Calculated properties

Compound, Case, Functional, Remark, Result
reaction Mo(CH2CHCH2)Cp(CO)2* → MoCp(CO)2* + CH2CHCH2* on Mo(110) precovered with 1.1 (Cp) per nm², surface cell area 1.75 nm², rev-vdW-DF2, this method missed its lab check on clean surfaces' barriers; the saddle has no imaginary mode on a rigid slab; the clean surface's value is doubtful, "ΔΔE_TS (covered − clean, each vs. gas phase) 0.00 eV"
otherwise clean silicon(001)-2×1 with one carbon atom in the nearest like top site not bonded to the site, "reaction H* + H* → H2(g) (recombinative desorption) at the two atoms of one dimer (Si-H and Si-H), 2.36 nm² surface cell", r2SCAN+rVV10, this method missed its lab check on barriers, forward activation energy 2.47 eV; backward barrier from the adsorbed products 0.39 eV
"splitting of a free, rearranged AsOI₂⁺ ion into neutral AsI₂ and a singly charged oxygen cation", -, ωB97M-V//ωB97X-D3(BJ), not checked against measurements, dissociation energy at 0 K 8.97 eV
gas-phase reaction TiCp2(NMe2)2 → TiCp2H(NMe2) + MeN=CH2, -, CCSD(T)//PBE0-D3(BJ), not checked against measurements, "heat of reaction at 298 K (ΔH, negative if exothermic) 109.0 kJ mol⁻¹"
surface reaction TiF₄* + AlCl₂* ⟶ AlCl₂F* + TiF₃* on the Al-terminated Al₃Ti(110) slab, -, harmonic transition-state theory on optB88-vdW//rev-vdW-DF2, the same calculation in rev-vdW-DF2 missed its lab check on barriers, "log10 of the forward rate constant in s⁻¹ at 200 °C, per site at unit coverages 6.7; log10 of the forward rate constant in s⁻¹ at 300 °C, per site at unit coverages 7.7; log10 of the forward rate constant in s⁻¹ at 400 °C, per site at unit coverages 8.5; lg(k_rev/s⁻¹) at 300 °C, site-normalised, unit coverages 11.1"
Cu2O(100) with 5.6 bridging OH per nm² (a model of copper's native oxide), "reaction O-H* + Ru(tmm)(CO)3 → O-Ru(CO)3(tmm·H)* (Ru(tmm)(CO)3 = tricarbonyl(trimethylenemethane)ruthenium) at a full inhibitor layer of butanethiol (bound by BuSH + OH* → C4H9S* + H2O; 5.6 per nm²), less one molecule per cell,, 1.43 nm² cell, gas at 10 Pa", transition-state theory on rev-vdW-DF2//r2SCAN+rVV10, "not checked against measurements; from a constrained structure, not a true saddle; with estimated vibrations", "log10 of the first-order rate constant for reaction of the adsorbed species, in s⁻¹, at 250 °C -32.1"
"CoCp(CO)2 adsorbed on Si(100)-(2×1), with one H on each dimer atom", "undissociated, 0.85 molecules/nm²", HSE06-D3//r2SCAN+rVV10, not checked against measurements, "energy of adsorption, negative when adsorption is favorable -0.50 eV"
Ni(CH3CH(CH2)NCHCHNCH(CH3)CH3)(iPr-dad) adsorbed on Ni-terminated δ-Ni2Si(100) (axes b < a < c), "iPr-dad: 1,4-diisopropyl-1,4-diazabutadiene", rev-vdW-DF2, -, net atoms-in-molecules (AIM) charge of the adsorbate -1.04 e; adsorption-induced work function change at a coverage of one adsorbate per 1.57 nm² -1.37 eV; highest adsorbate normal-mode frequency (harmonic approximation) 3028 1/cm